First-principles data

1. Zr5Sn3B (P63/mcm): r2SCAN mean CLTE (100 K) 5.5 ppm/°C, mean CLTE (200 K) 7.5 ppm/°C, mean CLTE (300 K) 8.0 ppm/°C, mean CLTE (400 K) 8.2 ppm/°C, mean CLTE (500 K) 8.3 ppm/°C, mean CLTE (700 K) 8.4 ppm/°C
2. diarsenic trisulfide (As2S3) (C2/m), p-type conduction: HSE06+SOC 900 K Seebeck coefficient when doped to 1e+18 carriers per cubic centimeter 730 uV/K, 900 K Seebeck coefficient when doped to 1e+19 carriers per cubic centimeter 539 uV/K, 900 K Seebeck coefficient when doped to 1e+20 carriers per cubic centimeter 342 uV/K, 900 K Seebeck coefficient when doped to 1e+21 carriers per cubic centimeter 152 uV/K
3. InGa4Sb5 (R3m), n-type carriers: HSE06+SOC maximum power factor divided by relaxation time at room temperature 9.0 ×10¹⁰ W/(m K² s), maximum power factor divided by relaxation time at 600 K 30 ×10¹⁰ W/(m K² s), maximum power factor divided by relaxation time at 900 K 57 ×10¹⁰ W/(m K² s)
4. anti-CdI2-type dititanium oxide: r2SCAN average Ti vibrational frequency ω_av 258 1/cm, average O vibrational frequency ω_av 418 1/cm
5. PtAg7 (Fm-3m): r2SCAN DOS at the Fermi level (SOC included) 0.21 per eV per atom
6. V5CAs3 (P63/mcm): r2SCAN computed band gap 0.00 eV
7. BiIn2Te4 (P4/nnc), temp. 600 K: r2SCAN+rVV10 third-order force as a percentage of the second-order force for classical thermal displacements 28, four-phonon percentage of the total scattering rate of heat-carrying phonons 18, coherence contribution to lattice thermal conductivity in percent 14
8. Ag5(PO4)Te (P4/nmm), p-type conduction: HSE06+SOC maximum power factor divided by relaxation time at room temperature 23 ×10¹⁰ W/(m K² s), maximum power factor divided by relaxation time at 600 K 59 ×10¹⁰ W/(m K² s), maximum power factor divided by relaxation time at 900 K 86 ×10¹⁰ W/(m K² s)
9. zirconium diiodide (ZrI2) (Pmn21): HSE06+SOC undoped thermopower S at 600 K with relaxation time inversely proportional to the DOS 290 uV/K, undoped thermopower S at 900 K with relaxation time inversely proportional to the DOS 78 uV/K
10. columbite-type magnesium metavanadate, p-type conduction: r2SCAN+SOC 900 K Seebeck coefficient when doped to 1e+18 carriers per cubic centimeter 806 uV/K, 900 K Seebeck coefficient when doped to 1e+19 carriers per cubic centimeter 608 uV/K, 900 K Seebeck coefficient when doped to 1e+20 carriers per cubic centimeter 410 uV/K, 900 K Seebeck coefficient when doped to 1e+21 carriers per cubic centimeter 216 uV/K
11. CsGd2Ag3Se5 (Cmcm): r2SCAN+rVV10 and PBEsol ω_LO,max 189 1/cm
12. zinc phosphorus triselenide (Zn2P2Se6) (R-3): r2SCAN+SOC 900 K thermoelectric power (TEP) without doping -547 uV/K